According to r2SCAN+rVV10, Vac(Se)^0 in K2CuVSe4 (potassium copper vanadium selenide) in Fddd, #70 has a change in net magnetic moment per vacancy of 0.00 μB.

At the r2SCAN+U level, a neutral O vacancy in Hg2CrO5 in P-1 shows a change in net magnetic moment per vacancy of 0.00 μB.

According to r2SCAN+U, a neutral O vacancy in BaCu2MnO6 in R-3 has a change in net magnetic moment per vacancy of -4 μB.

At the r2SCAN meta-GGA level, V(Ag)^0 in Ag2Au3SeS4 in C2/m, #12 shows a change in net magnetic moment per vacancy of 0.00 μB.

According to DFT (PBEsol), V(O)^0 in KCaBi2O6 (potassium calcium bismuth oxide) in Pmc2_1, #26 has a change in net magnetic moment per vacancy of 0.00 μB.

At the r2SCAN meta-GGA level, V(O)^0 in LiBiO3 (lithium bismuthate) in R-3, #148 shows a change in net magnetic moment per vacancy of 0.00 μB.

At the r2SCAN+rVV10 level, a neutral S vacancy in CoSn2TaS8 in Pm shows a change in net magnetic moment per vacancy of 1 μB.

According to r2SCAN meta-GGA, V(O)^0 in Ca2GaTaO6 (calcium gallium tantalum oxide) in P2_1/c, #14 has a change in net magnetic moment per vacancy of 0.00 μB.